Computed values

compound & space group & theory & N(E) within ~0.4 eV of E$_{F}$ [states/eV per atom] \\
\hline
Pd5Au2Cu & Pbam & DFT-HSE06 & 0.544 \\
tetragonal ordered LaAu$_{2}$In$_{0.5}$Ga$_{1.5}$ & P$\bar{4}$m2, no. 115 & DFT-PBEsol & 0.531 \\